First-principles data

crystal	space group	functional	Voigt–Reuss–Hill shear modulus [GPa]	Young's modulus (Voigt–Reuss–Hill average) [GPa]	elastic modulus C11 [GPa]	elastic modulus C12 [GPa]	elastic modulus C13 [GPa]	elastic modulus C33 [GPa]
Zn5S2Se2Te	R3m	MACE-MPA-0 (machine-learned potential)	24.46	63.95	88.67	41.03	32.05	110.4